Compound  Symmetry  Functional  Result
stannite Cu2MnGeTe4  -  r2SCAN+rVV10  Cu-projected ⟨ωph⟩ 130 cm⁻¹; Mn-projected ⟨ωph⟩ 154 cm⁻¹; Ge-projected ⟨ωph⟩ 174 cm⁻¹; Te-projected ⟨ωph⟩ 114 cm⁻¹
Ba3CrZr2O9  C2/m  r2SCAN+U  Ba-projected ⟨ωph⟩ 109 cm⁻¹; Cr-projected ⟨ωph⟩ 302 cm⁻¹; Zr-projected ⟨ωph⟩ 229 cm⁻¹; O-projected ⟨ωph⟩ 377 cm⁻¹
Mg2ZnMnO4  #121  r2SCAN+U  Mg-projected ⟨ωph⟩ 356 cm⁻¹; Zn-projected ⟨ωph⟩ 183 cm⁻¹; Mn-projected ⟨ωph⟩ 201 cm⁻¹; O-projected ⟨ωph⟩ 440 cm⁻¹
K2Sc2SnS6  #12  r2SCAN+rVV10  K-projected ⟨ωph⟩ 121 cm⁻¹; Sc-projected ⟨ωph⟩ 206 cm⁻¹; Sn-projected ⟨ωph⟩ 133 cm⁻¹; S-projected ⟨ωph⟩ 234 cm⁻¹
TeSe3O  #1  r2SCAN+rVV10  Te-projected ⟨ωph⟩ 138 cm⁻¹; Se-projected ⟨ωph⟩ 132 cm⁻¹; O-projected ⟨ωph⟩ 384 cm⁻¹
mercury tungstate  #15  r²SCAN  Hg-projected ⟨ωph⟩ 95 cm⁻¹; W-projected ⟨ωph⟩ 190 cm⁻¹; O-projected ⟨ωph⟩ 458 cm⁻¹
TmCuSi  #194  r²SCAN  Tm-projected ⟨ωph⟩ 98 cm⁻¹; Cu-projected ⟨ωph⟩ 155 cm⁻¹; Si-projected ⟨ωph⟩ 282 cm⁻¹
HfH2Te  #160  r²SCAN  Hf-projected ⟨ωph⟩ 124 cm⁻¹; H-projected ⟨ωph⟩ 947 cm⁻¹; Te-projected ⟨ωph⟩ 141 cm⁻¹
RbDy(SO4)2  Pnna  r²SCAN  Rb-projected ⟨ωph⟩ 76 cm⁻¹; Dy-projected ⟨ωph⟩ 127 cm⁻¹; S-projected ⟨ωph⟩ 689 cm⁻¹; O-projected ⟨ωph⟩ 518 cm⁻¹
Y2RhSbO7  #74  r²SCAN  Y-projected ⟨ωph⟩ 174 cm⁻¹; Rh-projected ⟨ωph⟩ 251 cm⁻¹; Sb-projected ⟨ωph⟩ 249 cm⁻¹; O-projected ⟨ωph⟩ 458 cm⁻¹
LaCo3O6  #12  r2SCAN+U  La-projected ⟨ωph⟩ 121 cm⁻¹; Co-projected ⟨ωph⟩ 353 cm⁻¹; O-projected ⟨ωph⟩ 507 cm⁻¹
AuCr3O8  #12  r2SCAN+U  Au-projected ⟨ωph⟩ 82 cm⁻¹; Cr-projected ⟨ωph⟩ 394 cm⁻¹; O-projected ⟨ωph⟩ 447 cm⁻¹
Ba4Nb2TeO12  #160  r²SCAN  Ba-projected ⟨ωph⟩ 106 cm⁻¹; Nb-projected ⟨ωph⟩ 255 cm⁻¹; Te-projected ⟨ωph⟩ 251 cm⁻¹; O-projected ⟨ωph⟩ 401 cm⁻¹
Ba2TaVO6  #139  r2SCAN+U  Ba-projected ⟨ωph⟩ 117 cm⁻¹; Ta-projected ⟨ωph⟩ 182 cm⁻¹; V-projected ⟨ωph⟩ 284 cm⁻¹; O-projected ⟨ωph⟩ 407 cm⁻¹
Ca10(O2)(PO4)6  #147  r²SCAN  Ca-projected ⟨ωph⟩ 212 cm⁻¹; P-projected ⟨ωph⟩ 649 cm⁻¹; O-projected ⟨ωph⟩ 486 cm⁻¹
sodium bifluoride  #166  r²SCAN  Na-projected ⟨ωph⟩ 201 cm⁻¹; H-projected ⟨ωph⟩ 1298 cm⁻¹; F-projected ⟨ωph⟩ 265 cm⁻¹
AgBi5Se8  #216  r2SCAN+rVV10  Ag-projected ⟨ωph⟩ 67 cm⁻¹; Bi-projected ⟨ωph⟩ 73 cm⁻¹; Se-projected ⟨ωph⟩ 116 cm⁻¹
thallium(I) oxide  #166  r2SCAN+rVV10  Tl-projected ⟨ωph⟩ 64 cm⁻¹; O-projected ⟨ωph⟩ 221 cm⁻¹
RbVOF3  #55  r2SCAN+U  Rb-projected ⟨ωph⟩ 76 cm⁻¹; V-projected ⟨ωph⟩ 353 cm⁻¹; O-projected ⟨ωph⟩ 407 cm⁻¹; F-projected ⟨ωph⟩ 291 cm⁻¹
cobalt pyroborate  #2  r2SCAN+U  Co-projected ⟨ωph⟩ 202 cm⁻¹; B-projected ⟨ωph⟩ 896 cm⁻¹; O-projected ⟨ωph⟩ 514 cm⁻¹
Ca2CuRuO6  #14  r²SCAN  average phonon frequency 328 cm⁻¹; Debye temperature from the mean phonon frequency 630 K; largest gap in the phonon spectrum 20 cm⁻¹; zero-point energy 61.1 meV/atom; specific heat at constant volume at 298 K 0.584 kJ/(kg K)
ErCoC2  #38  r²SCAN  Er-projected ⟨ωph⟩ 117 cm⁻¹; Co-projected ⟨ωph⟩ 245 cm⁻¹; C-projected ⟨ωph⟩ 630 cm⁻¹
BaZn2Sn2O7  #139  r²SCAN  Ba-projected ⟨ωph⟩ 103 cm⁻¹; Zn-projected ⟨ωph⟩ 172 cm⁻¹; Sn-projected ⟨ωph⟩ 216 cm⁻¹; O-projected ⟨ωph⟩ 394 cm⁻¹
BaCaMgP2  #36  r2SCAN+rVV10  Ba-projected ⟨ωph⟩ 82 cm⁻¹; Ca-projected ⟨ωph⟩ 181 cm⁻¹; Mg-projected ⟨ωph⟩ 249 cm⁻¹; P-projected ⟨ωph⟩ 221 cm⁻¹
barium magnesium pyrophosphate  #14  r²SCAN  Ba-projected ⟨ωph⟩ 99 cm⁻¹; Mg-projected ⟨ωph⟩ 317 cm⁻¹; P-projected ⟨ωph⟩ 645 cm⁻¹; O-projected ⟨ωph⟩ 512 cm⁻¹
Ba3Si2As4  C2/c  r2SCAN+rVV10  Ba-projected ⟨ωph⟩ 82 cm⁻¹; Si-projected ⟨ωph⟩ 311 cm⁻¹; As-projected ⟨ωph⟩ 141 cm⁻¹
Sr2MgRhO6  #87  r²SCAN  average phonon frequency 322 cm⁻¹; Debye temperature from the mean phonon frequency 617 K; largest gap in the phonon spectrum 38 cm⁻¹; zero-point energy 59.8 meV/atom; specific heat at constant volume at 298 K 0.499 kJ/(kg K)
Ag4Au4In  #139  r²SCAN  Ag-projected ⟨ωph⟩ 103 cm⁻¹; Au-projected ⟨ωph⟩ 74 cm⁻¹; In-projected ⟨ωph⟩ 102 cm⁻¹
Sr2MnZrS5  #36  r²SCAN  Sr-projected ⟨ωph⟩ 109 cm⁻¹; Mn-projected ⟨ωph⟩ 163 cm⁻¹; Zr-projected ⟨ωph⟩ 145 cm⁻¹; S-projected ⟨ωph⟩ 226 cm⁻¹
Ag2HgSnSe4  #31  r2SCAN+rVV10  average phonon frequency 114 cm⁻¹; Debye temperature from the mean phonon frequency 219 K; largest gap in the phonon spectrum 26 cm⁻¹; zero-point energy 21.3 meV/atom; specific heat at constant volume at 298 K 0.227 kJ/(kg K)
magnesium sesquicarbide  #58  r²SCAN  Mg-projected ⟨ωph⟩ 280 cm⁻¹; C-projected ⟨ωph⟩ 678 cm⁻¹
potassium peroxide  #64  r²SCAN  K-projected ⟨ωph⟩ 143 cm⁻¹; O-projected ⟨ωph⟩ 327 cm⁻¹